Tm2ErTl3Te6 (C2/m, monoclinic) / r2SCAN+rVV10 / formation energy: -1.2 eV per atom
(NH4)2C4N12 (C2/m, monoclinic) / r2SCAN+rVV10 / formation energy: 0.1 eV per atom
AcPm2Na3Se6 (C2/m, monoclinic) / r2SCAN+rVV10 / formation energy: -2.0 eV per atom
SnSrSe2 (P21/c, monoclinic) / r2SCAN+rVV10 / formation energy: -1.4 eV per atom
Y2PTe (P63/mmc, hexagonal) / r2SCAN+rVV10 / formation energy: -1.8 eV per atom
C32H28Ag2F2N2O4 (P-1, triclinic) / r2SCAN+rVV10 / formation energy: -0.2 eV per atom
Pd2SrGeP (I4mm, tetragonal) / r2SCAN meta-GGA / formation energy: -0.8 eV per atom
Y3Pt2Zn3 (P-62m) / r2SCAN meta-GGA / formation energy: -0.8 eV per atom
Ga8AgY2 (P4/mmm, tetragonal) / r2SCAN meta-GGA / formation energy: -0.3 eV per atom
La6N5S (C2/m, monoclinic) / r2SCAN meta-GGA / formation energy: -1.7 eV per atom
Mo2MnCl10 (P-1, triclinic) / r2SCAN+U+rVV10 / formation energy: -1.2 eV per atom
CrSc2H6 (Fm-3m, cubic) / r2SCAN meta-GGA / formation energy: -0.5 eV per atom
C16H12ClFO3S (P-1, triclinic) / r2SCAN+rVV10 / formation energy: -0.2 eV per atom
HfZrV4 (F222) / r2SCAN meta-GGA / formation energy: 0.0 eV per atom
hcp Zn (P63/mmc) / r2SCAN meta-GGA / formation energy: 0.0 eV per atom
NaFr4Cl5 (R-3m, rhombohedral) / r2SCAN+rVV10 / formation energy: -2.2 eV per atom
Zr23S32 (P1, triclinic) / r2SCAN meta-GGA / formation energy: -1.8 eV per atom
SnMg8 (I4/mmm, tetragonal) / r2SCAN meta-GGA / formation energy: 0.0 eV per atom
CuTi5Sb2 (I4/mcm, tetragonal) / r2SCAN meta-GGA / formation energy: -0.4 eV per atom
CaScO5As (C2/c, monoclinic) / r2SCAN meta-GGA / formation energy: -2.8 eV per atom
AmCrSr2O6 (P21/c, monoclinic) / r2SCAN+U / formation energy: -2.9 eV per atom
NpCu2Na2Te4 (P-1, triclinic) / r2SCAN+rVV10 / formation energy: -0.8 eV per atom
SnIn4Se4 (Pa-3, cubic) / r2SCAN+rVV10 / formation energy: -0.6 eV per atom
Ba6Sb3P (P21/c, monoclinic) / r2SCAN+rVV10 / formation energy: -1.2 eV per atom